We ran PET-OMAD-S (machine-learned potential) on intermetallic Sc6HfZr in P-1 (periodic 2/2 multilayer) and found that its formation energy per atom is 0.00 eV per atom. We ran DFT-r2SCAN on W4Ir2PtAg in Pmm2 and found that its calculated Eg is 0.00 eV. We ran DFT-r2SCAN on intermetallic TaNbPd in P4/mbm (periodic 1/1 multilayer) and found that its cell volume per atom is 17.4 Å^3/atom. When hafnium ruthenium germanide (HfRuGe) in Pnma is calculated with r2SCAN+SOC, the density of states N(E) averaged over approximately EF ± 0.4 eV is 0.349 states/eV per atom. We ran PET-OMat-S (machine-learned potential) on intermetallic Mo3Mg in Pm-3n and found that its cell volume per atom is 15.9 Å^3/atom. When intermetallic Ir2Co3Ni3 in Pmn21 (periodic 2/2 multilayer) is calculated with PBEsol+DMFT, the largest paramagnetic-state d-shell local moment at long times is 0.887 μ_B, the maximum equal-time d-shell moment is 1.664 μ_B and the quasiparticle mass renormalization is 2.053. We ran LAK on intermetallic ScAuCd in P4/mmm (remark: doubtful: it includes the strain energy of another functional's geometry) and found that its formation energy per atom is -0.43 eV per atom. We ran DFT-PBEsol on tantalum niobium boride (TaNbB4) in P6/mmm (periodic 2/2 multilayer) and found that its density of states N(E) averaged over approximately EF ± 0.4 eV is 0.339 states/eV per atom, its G_VRH is 213.2 GPa, its VRH Young's modulus is 520.3 GPa, its elastic tensor component C11 is 619.0 GPa, its elastic tensor component C12 is 137.2 GPa and its elastic tensor component C13 is 205.8 GPa. When Sn2SeS in Pm (3 + 3 superlattice) is calculated with rev-vdW-DF2 (remark: doubtful), the hole conductivity effective mass (directional harmonic mean) is 0.128 m_0. We ran r2SCAN+rVV10 on yttrium platinum silicide (YPtSi2) in Cmcm (remark: doubtful: it includes the strain energy of another functional's geometry) and found that its formation energy per atom is -1.07 eV per atom. We ran DFT-r2SCAN on magnesium aluminum selenide (MgAl2Se4) in P-42m and found that its formation energy per atom is -1.15 eV per atom. When Hg2SnGeAs4 in I-4 is calculated with DFT (LDA), the calculated Eg is 0.00 eV.